Calculated properties

Q: What does r2SCAN meta-GGA give for GaSb (#123) (with the lattice vectors of AlSb)?
A: The density of states within about 0.2 eV of the Fermi level is 0.496 states/eV per atom and the mean Fermi velocity is 13.67 10⁵ m/s.

Q: What does GGA-PBE give for N3NbTa3Zr2 (#8) ((001) plane strained biaxially by +0.5%)?
A: The density of states within about 0.2 eV of the Fermi level is 0.334 states/eV per atom.